DFT results

Calculations on the (100) surface of BaPtGa (space group P4/nmm) (9.3-Å-thick slab) with HSE12s yield a theoretical band-gap energy of 0.00 eV.

With HISS, we obtain for Mg2CdZn2Se5 (space group Imm2) a theoretical band-gap energy of 2.80 eV.